formula	symmetry	case	functional	atomic volume [Å3/atom]
GeSi2	No. 74	uniaxial [010] strain of +0.5%	LDA	20.6
half-Heusler TiPtGe	-	under 5 GPa pressure	SCAN	16.7